| Formula | Space group | Functional | Alloy formation enthalpy from the Pm parent compounds InGa3Sb4 and InGa3As4 [meV/atom] |
|---|---|---|---|
| InGa3Sb2As2 | Pm | r2SCAN+SOC | 29.09 |